Within RPBE//rev-vdW-DF2, NbBr₅* on Si-terminated NbSi₂(101̄2) precovered by CH₃* at 6.5 nm⁻² (in-plane cell area 1.53 nm²) (remark: the same calculation in rev-vdW-DF2 missed its lab check on clean surfaces; the surface itself rearranges; includes a transfer of charge that depends on the cell, and is probably overstated; it may split as it lands; an adsorbed state may be short-lived; may include a further rebuilding of the surface; it binds differently on the clean surface) is found to have a weakening of adsorption relative to the clean surface (positive if weaker) of 1.01 eV.
Within PBEsol ΔSCF on HSE06 geometries, an O atom (bonded to 3 Hf at 1.99 to 2.05 Å; 2.8 Å from the defect's centre; 1.5 Å into the amorphous HfO2 from the SiO2/HfO2 interface nearest the channel's upper face) at an O vacancy (charge 0; 0.9 Å into the amorphous HfO2 from the SiO2/HfO2 interface nearest the channel's upper face) in a stack of (110) silicon with HfO₂ over an interlayer of SiO₂ (remark: atoms' shifts narrowly missed their lab check; one small model of the interface) is found to have a defect-induced shift in the O 1s binding energy of the same atom of -0.08 eV, an O 1s binding-energy shift excluding final-state screening, vs. the same atom with no defect of 0.02 eV and a final-state (screening) contribution to the O 1s binding energy shift relative to the same atom in the defect-free structure of -0.10 eV.
The reaction Hf(CH3)2* + 2 F* → Hf vacancy + HfF2(CH3)2(g) at a top Hf atom (originally bonded to 6 F) on HfF₄ (1̄11) (surface area of 1.78 nm² per cell) was studied in r²SCAN+rVV10 (remark: not checked against measurements), where its etch product desorption energy equals 2.75 eV.
a short-circuited Ru(0001)/ZrO₂(111)/Ru(0001) capacitor with a polar Pca2_1 film (6 cation planes thick, hcp Ru strained to fit the film, abrupt single-domain model, polarization counted from cubic fluorite, with 1/2 O removed and 1/2 N added for each outermost cation at its top interface, polarized toward the top interface) was studied in PBEsol on r²SCAN+rVV10 geometries (remark: the same calculation in HSE06 missed its lab check), where its Schottky barrier for electrons ΦBn (P away from the contact) equals 1.34 eV, its n-type SBH (polarization into the interface) equals 1.23 eV, its Schottky barrier for holes ΦBp (P away from the contact) equals 2.47 eV and its hole Schottky barrier height with polarization pointing toward the interface equals 2.58 eV.
the gas-phase ligand exchange TaI5 + Al(N(CH3)2)3 → Ta(N(CH3)2)I4 + Al(N(CH3)2)2I was studied in r²SCAN-D4//ωB97X-D3(BJ) (remark: not checked against measurements; one step's saddle wasn't found in DFT), where its relative enthalpy ΔH of the singlet TS in step 2 of 2 at 298 K (separated reactants as zero) equals -55.4 kJ mol⁻¹.
A Ga atom (bonded to 4 O at 1.82 to 1.88 Å) (the higher in coupling of 2 such) in amorphous In-Ga-Zn-O (In:Ga:Zn = 2:3:1) (quenched sample no. 8, free of defects) was studied in DFT (r2SCAN) (remark: such values missed their lab check; a learned potential made the glass), where its ⁷¹Ga quadrupole coupling C_Q (eQV_zz/h) equals 14.8 MHz and its electric field gradient asymmetry parameter equals 0.61.
The reaction O-H* + MoO2Cl2 → O-MoO2Cl* + HCl (first ligand exchange) on monoclinic HfO₂(1̄11) bearing 2.3 terminal OH, 2.3 bridging OH and 2.3 H₂O per nm² (hydroxylated) (in-plane supercell area of 1.31 nm²) was studied in rev-vdW-DF2//r²SCAN+rVV10 (remark: not checked against measurements; includes a rearrangement of the surface; other bonds change too), where its E_ads before reaction (negative = bound) equals -1.87 eV.
Within optB88-vdW on rev-vdW-DF2 geometries, an ordered monolayer of the amine C18H39N (R-NH2 → RNH2*, R = octadecyl) on bare AlN(10-10) (4.32 molecules per nm², 2 per cell) (remark: not checked against measurements; protons moved, so the layer isn't quite the equation's product) is found to have an average reaction energy per adsorbate (uncoated surface and gas as reference, negative = favourable) of -4.55 eV.
Within harmonic transition-state theory on optB88-vdW//rev-vdW-DF2, the elementary step RuCl₂(CO)₃* → RuCl₂(CO)₂* + CO* over Ru(0001) in the presence of 7.9 preadsorbed NH species per nm² (in-plane cell area 1.02 nm²) (remark: the same calculation in rev-vdW-DF2 missed its lab check on clean surfaces' barriers; the barrier may be too high, as the path starts above the reactants' lowest state; the layer rearranges into a higher form than its reference, and a lower one may exist; may be too fast, as any rise to the separated fragments isn't counted) is found to have a log10 of the reactive sticking coefficient at 300 °C, neglecting site blocking by the layer of 0.0.
Within rev-vdW-DF2, the bond scission of adsorbed CHCHCCHCH that gives CHCHCCHC* and H* on iridium (100) (remark: this method missed its lab check) is found to have a forward activation barrier from the adsorbed reactant of 1.20 eV.
Within HSE06 on r²SCAN geometries, a Ga atom (bonded to 5 O at 1.88 to 2.00 Å) (the higher in coupling of 2 such) in Ga₂O₃ in the amorphous phase (quenched sample no. 5, free of defects) (remark: such values missed their lab check; a learned potential made the glass; the sign means little, as η is near 1) is found to have a ⁷¹Ga quadrupole coupling C_Q (eQV_zz/h) of 21.3 MHz.
Within harmonic transition-state theory on optB88-vdW//rev-vdW-DF2, the reaction Ru(Cp)* → Ru* + (Cp)* on Al/Ru-terminated RuAl(110) (remark: the same calculation in rev-vdW-DF2 missed its lab check on barriers; a much lower path may exist; DFT didn't follow the whole path) is found to have a log10(kf/s⁻¹) at 200 °C of -3.3, a log10(kf/s⁻¹) at 300 °C of -0.6, a log10(kf/s⁻¹) at 400 °C of 1.3 and a log10 of the backward rate constant in site⁻¹ s⁻¹ at 300 °C and unit coverages of 8.4.
Within binary-encounter-Bethe (BEB) theory on G0W0 levels//ωB97X-D3(BJ), gaseous NiMe (name: methylnickel) (remark: not checked against measurements) is found to have a σ_ion (total, electron impact, 50 eV) of 7.11 Å², a σ_ion (total, electron impact, 70 eV) of 7.67 Å², a σ_ion (total, electron impact, 100 eV) of 7.78 Å², a σ_ion (total, electron impact, 200 eV) of 6.84 Å², a σ_ion (total, electron impact, 500 eV) of 4.54 Å² and a σ_ion (total, electron impact, 1000 eV) of 2.92 Å².
the transition state of the gas-phase ligand exchange Sc(MeCp)3 + Al(CH3)3 → Sc(MeCp)2(CH3) + Al(MeCp)(CH3)2 (singlet path, step 1 of 2) was studied in ωB97X-D3(BJ), where its imaginary frequency ν‡ (absolute value) equals 89 cm^-1 and its sum of Hirshfeld atomic charges Σq over the fragment from reactant 1 equals 0.13 e.
An O atom (bonded to 3 Ga; 3.05 Å from the defect) at an O vacancy holding one H (charge -1; as H on metal; the missing O was bonded to 1 In and 2 Ga; nearest metals Ga at 1.7 Å, In at 1.9 Å, Ga at 2.1 Å, Ga at 3.1 Å and Ga at 3.6 Å) in amorphous indium gallium oxide with an atomic In:Ga ratio of 1:5 was studied in HSE06 on r²SCAN geometries (remark: such values missed their lab check; a learned potential made the glass; metals trap two of the electrons, and in HSE06 such forms are almost never as stable as charge +1), where its ¹⁷O quadrupole coupling C_Q (eQV_zz/h) equals 5.58 MHz.
Within DFT (r2SCAN), an O atom (bonded to 3 Ga; to 3 Ga and 1 Zn without the defect; 3.07 Å from the defect) at an O vacancy (charge +2; the missing O was bonded to 1 In, 1 Ga and 1 Zn; nearest metals Ga at 2.0 Å, Zn at 2.3 Å, In at 2.8 Å, Ga at 3.1 Å and Zn at 3.1 Å) in amorphous In-Ga-Zn oxide (In:Ga:Zn = 1:4:1) (remark: not checked against measurements; a learned potential made the glass; includes a lasting rearrangement of the glass; without the cell's charged background, about 0.2 eV higher per unit of positive charge; with the core hole its sign may differ) is found to have a ΔEB(O 1s, initial state) with respect to the pristine-film O average of 0.08 eV and an initial-state contribution to the O 1s binding energy shift, referenced to the same atom with no defect present of 0.24 eV.
Within PBEsol on HSE06 geometries, a vanadium-on-Si substitution in sinoite (disilicon dinitride oxide) (charge -1, spin 1, about C1 symmetry, nucleus: Si with 1 O at 1.63 Å and 3 N at 1.67 to 1.74 Å, 3.0 Å from the atom with the most spin) is found to have a local spin population from Voronoi analysis of 0.012 electrons.
A Bi_Sb center in orthorhombic diantimony triselenide (Pnma, No. 62) (Wyckoff position 4c, 6-fold coordinated by Se, mean distance 2.95 Å, elemental reservoirs) was studied in r²SCAN+rVV10 with HSE06 band edges (remark: not checked against measurements), where its ΔHf (EF = E_VBM + Eg/2) equals -0.34 eV and its stable charge state q at midgap EF equals 0.00 e.
Within r²SCAN+rVV10, the band of the antisymmetric N-H stretch of weakly hydrogen-bonded NH2 bonded to Hf and Si (one mode per cell) at the reacting site after the step N-Hf(NH2)(NEtMe)2* + NH3 → N-Hf(NH2)2(NEtMe)* + HNEtMe (earlier: Hf(NEtMe)4 binds at N-H and loses NEtMe as HNEtMe, then NH3 replaces the grafted group's NEtMe with NH2, releasing HNEtMe) on β-Si3N4(0001) with 6.0 NH2 and 6.0 NH per nm² (1.5 nm² cell) (remark: such values missed their lab check in r2SCAN+rVV10; the product may have lower forms; rough for a hydrogen-bonded group) is found to have a band position with Morse anharmonic correction of 3378 cm^-1.
Within hybrid DFT (HSE06), a Be_Al center in sapphire (aluminum(III) oxide) (charge 0, spin 1/2, about C1 symmetry, nucleus: O with 3 Al at 1.79 to 1.86 Å, 2.7 Å from the atom with the most spin) is found to have a p contribution to the site's PAW-sphere spin magnetisation of 0.022 electrons.
the V_S–Zn_Sn defect complex in free-standing 1L 1T-SnS₂ was studied in r²SCAN+rVV10 (remark: the same atoms are lower as another defect; an unsure charge correction; such values missed their lab check), where its (2+/0) CTL above the VBM equals 0.18 eV, its (2+/0) CTL below the CBM equals 1.78 eV and its (+2/0) charge transition level relative to the vacuum level equals -6.94 eV.
Cleavage along the (111) plane of cubic boron monophosphide (F4̄3m, No. 216) (complementary B- and P-terminated surfaces, initial interplanar distance 1.96 Å at the cleavage plane) was studied in DFT (r2SCAN) (remark: may depend on the slab's thickness), where its max. atomic magnetic moment (rigid cleavage, fully separated) equals 0.32 μ_B.
Within RPBE on r²SCAN geometries, Bi on Mo's site in MoC (P-6m2) (rich limits set by the pure elements or spontaneous vacancies, ignoring other compounds) (remark: not checked against measurements) is found to have a dissolution energy of Bi from bulk Bi (Mo-rich) of 7.56 eV and a dissolution energy of Bi from bulk Bi (C-rich) of 7.19 eV.
The etch step (*O)3SiF + HCl(g) + NH3(g) → (*O)2SiClF + *OH + NH3(g) (HCl breaking the Si-O back bond, with NH3 as the proton's relay) on α-cristobalite SiO₂(101) surface with 4.9 single silanols/nm² (simulation cell of 1.63 nm²) was studied in HSE06-D3(BJ)//r²SCAN+rVV10 with a CCSD(T) cluster correction (remark: not checked against measurements; a better way to the gas may need less; the product is barely a minimum), where its E_des of the gaseous product equals 0.47 eV.
Within r²SCAN+rVV10, cerium-doped HfO₂ in the polar Pca2_1 phase, Ce on 12.5% of cation sites (on a (111) polar-phase template at 0% epitaxial strain, in its own energetically favored orientation, one Hf₂₈Ce₄O₆₄ quasirandom configuration) is found to have a CN_eff(Ce) of 6.7, a mean Ce bond length of 2.268 Å, a CN_eff(Hf) of 6.8, a mean Hf bond length of 2.136 Å, a CN_eff(O) of 3.4 and a mean O bond length of 2.147 Å.
Within LAK on r²SCAN geometries, an O atom (bonded to 4 In; 2.87 Å from the defect) at an O vacancy holding two H (charge +2; as one H on metal and a hydroxyl; the missing O was bonded to 1 In and 2 Zn; nearest metals Zn at 1.7 Å, In at 2.1 Å, Zn at 2.5 Å, In at 3.4 Å and In at 3.5 Å) in amorphous In-Zn oxide (In:Zn = 2:1) (remark: such values missed their lab check; a learned potential made the glass) is found to have a ¹⁷O quadrupole coupling C_Q (eQV_zz/h) of 1.45 MHz.
Within HSE06 on r²SCAN+rVV10 geometries, AlN with 16.7% cation-site Fe doping in the layered-hexagonal (h-BN-type) phase, layers held planar (fully relaxed, single Al₄₀Fe₈N₄₈ SQS) (remark: not checked against measurements; an electronic state is unsure) is found to have an energy relative to the wurtzite phase of 203.5 meV per formula unit.
Within r²SCAN + T-matrix, an Asᵢ center in bixbyite diindium trioxide (Ia3̄, No. 206) (net charge +3 e) (remark: not checked against measurements; the defect's scattering is probably a little low; a charged defect's resonance can depend on the cell's size; rough, as an atom is too loosely held to be harmonic) is found to have a frequency of the lowest phonon-scattering resonance, sharp or broad, determined from scattering phase shifts of 0.84 THz.
Within r²SCAN+rVV10, a Gd_Mg center in tetragonal ZnMgSe₂ (P4̄m2, No. 115) (ordered alloy) is found to have a d_min(Gd–Se), q = +1 of 2.73 Å and an off-center displacement of Gd (charge state +1) of 0.02 Å.
One H2O molecule in amorphous GeSe (at one cell's lowest site, centred 2.83 Å from the nearest atom of the undisturbed glass, closest contact H to Se 2.36 Å) was studied in r²SCAN on r²SCAN+rVV10 geometries (remark: not checked against measurements; a learned potential made the glass), where its insertion energy (from the gas phase, negative when bound) equals -0.34 eV.
Within r²SCAN+rVV10//rev-vdW-DF2, AlI3 adsorbed on Al/Sc-terminated Al3Sc(111) precovered with 2.5 (MeCp) per nm² (in-plane cell area 2.03 nm²) (remark: the same calculation in rev-vdW-DF2 missed its lab check on clean surfaces; the surface itself rearranges; it may split as it lands; may include a further rebuilding of the surface; the clean surface's cell may differ in width) is found to have a weakening of adsorption relative to the clean surface (positive if weaker) of 0.86 eV.
A Ga atom (bonded to 4 O; 3.85 Å from the defect) at interstitial H (charge -1; as a hydroxyl; nearest metals In at 2.5 Å, Zn at 2.6 Å, In at 2.7 Å, In at 2.7 Å and Zn at 2.8 Å) in amorphous In-Ga-Zn-O (In:Ga:Zn = 1:2:1) was studied in LAK on r²SCAN geometries (remark: such values missed their lab check; a learned potential made the glass; it may ionize in a larger cell; metals trap two of the electrons, and in HSE06 such forms are almost never as stable as charge +1; includes a lasting rearrangement of the glass), where its ⁷¹Ga quadrupole coupling C_Q (eQV_zz/h) equals 22.4 MHz.